NbSbO5 (P4/nmm), using the NbVO5 cell parameters | PET-MAD-S 1.6 (machine-learned potential) | compression modulus: 101 GPa
BaRhO6I (P312) | PBEsol (remark: doubtful: two programs disagree under PBEsol) | cell volume per atom: 16 Å^3/atom